Simulation summary

compound; space group; system; functional; theoretical VBM–CBM gap [eV]; lab value
(110)-oriented GaInP2 surface; Pmn2_1; 10.7-Å-thick slab; PBE0@PBE; 2.40; bulk GaInP2 (phase not stated): band gap 1.8 eV
(001)-oriented Ti2FeS4 surface; C2/m; 5.1-Å-thick slab; PBEsol; 0.00; -